Computed values

With r²SCAN with HSE06 band edges, we obtain for Al3Ti on amorphous Al2O3 (remark: a learned potential made the glass; doubtful) a p-type barrier height of 4.581 eV.

Calculations on a film of Ni3Mo on amorphous zirconia with r²SCAN with HSE06 band edges (remark: a learned potential made the glass; doubtful) yield a p-type barrier height of 3.533 eV.

With r²SCAN with HSE06 band edges, we obtain for a film of crystalline molybdenum monocarbide on amorphous hafnium oxide, with 4.5 interfacial O atoms per nm² (remark: a learned potential made the glass; doubtful) a p-type barrier height of 3.787 eV.

With r²SCAN with HSE06 band edges, we obtain for a film of InSi on amorphous hafnium oxide (remark: a learned potential made the glass; doubtful) a p-type barrier height of 3.823 eV.

With r²SCAN with HSE06 band edges, we obtain for a film of crystalline W3Hf on amorphous alumina, with 2 interfacial O atoms per nm² (remark: a learned potential made the glass; doubtful) a p-type barrier height of 4.321 eV.

With r²SCAN+rVV10 with HSE06 band edges, we obtain for monolayer PbI2 on 1T-TaS2 (remark: this method failed a lab check: a barrier's change between two contacts, against spectra) a p-type barrier height of 1.544 eV.

With r²SCAN with HSE06 band edges, we obtain for a film of crystalline Os3V on amorphous zirconia, with 7 interfacial O atoms per nm² (remark: a learned potential made the glass; doubtful) a p-type barrier height of 2.974 eV.

With r²SCAN with hybrid band edges, we obtain for the amorphous Mg0.6Si0.4O1.02N0.25/4H-SiC heterojunction (remark: a learned potential made the glass) a band offset VBM(4H-SiC) − VBM(Mg0.6Si0.4O1.02N0.25) of 1.325 eV.

Calculations on a film of largely disordered TlZr on amorphous zirconia with r²SCAN with HSE06 band edges (remark: a learned potential made the glass; doubtful) yield a p-type barrier height of 4.191 eV.

Calculations on a film of crystalline Ta3Nb on amorphous hafnium oxide, with 2 interfacial O atoms per nm² with r²SCAN with HSE06 band edges (remark: a learned potential made the glass; doubtful) yield a p-type barrier height of 4.168 eV.

With r²SCAN with HSE06 band edges, we obtain for a film of Mg3Ru on amorphous silica (remark: a learned potential made the glass; doubtful) a p-type barrier height of 5.933 eV.

With r²SCAN with HSE06 band edges, we obtain for a film of largely disordered Zr3Ti on amorphous zirconia, with 7 interfacial O atoms per nm² (remark: a learned potential made the glass; doubtful) a p-type barrier height of 4.396 eV.

With r²SCAN with HSE06 band edges, we obtain for a film of crystalline MoTiC2 on amorphous alumina, with 7 interfacial O atoms per nm² (remark: a learned potential made the glass; doubtful) a p-type barrier height of 3.367 eV.

With r²SCAN with HSE06 band edges, we obtain for crystalline TaTiC2 on amorphous HfSiO4 with 7 O/nm² between them (remark: a learned potential made the glass; doubtful) a p-type barrier height of 4.598 eV.

With r²SCAN with HSE06 band edges, we obtain for crystalline NbC on amorphous HfSiO4 with 4.5 O/nm² between them (remark: a learned potential made the glass; doubtful) a p-type barrier height of 4.508 eV.

Calculations on the amorphous Zr0.9Ti0.1O2/gallium nitride heterojunction with r²SCAN with hybrid band edges (remark: a learned potential made the glass) yield a band offset VBM(GaN) − VBM(Zr0.9Ti0.1O2) of 1.106 eV.

With r²SCAN with HSE06 band edges, we obtain for a film of largely disordered lead on amorphous hafnium oxide, with 7 interfacial O atoms per nm² (remark: a learned potential made the glass; doubtful) a p-type barrier height of 3.14 eV.

Calculations on a film of crystalline Ti3AlC4 on amorphous hafnium oxide, with 7 interfacial O atoms per nm² with r²SCAN with HSE06 band edges (remark: a learned potential made the glass; doubtful) yield a p-type barrier height of 4.129 eV.

Calculations on a film of crystalline HfAlN2 on amorphous hafnium oxide with r²SCAN with HSE06 band edges (remark: a learned potential made the glass; doubtful) yield a p-type barrier height of 4.594 eV.

With r²SCAN with HSE06 band edges, we obtain for a film of largely disordered Ba3Al on amorphous zirconia, with 2 interfacial O atoms per nm² (remark: a learned potential made the glass; doubtful) a p-type barrier height of 4.467 eV.

With r²SCAN with hybrid band edges, we obtain for the amorphous Hf0.8Be0.2O1.8/4H-SiC heterojunction (remark: a learned potential made the glass) a band offset VBM(4H-SiC) − VBM(Hf0.8Be0.2O1.8) of 2.092 eV.

Calculations on a film of crystalline CrTa on amorphous hafnium oxide, with 7 interfacial O atoms per nm² with r²SCAN with HSE06 band edges (remark: a learned potential made the glass; doubtful) yield a p-type barrier height of 3.715 eV.

With r²SCAN with hybrid band edges, we obtain for the amorphous Sc0.8Hf0.2O1.37N0.15/gallium nitride heterojunction (remark: a learned potential made the glass) a band offset VBM(GaN) − VBM(Sc0.8Hf0.2O1.37N0.15) of 0.243 eV.

With r²SCAN with HSE06 band edges, we obtain for a film of InTa on amorphous alumina (remark: a learned potential made the glass; doubtful) a p-type barrier height of 4.197 eV.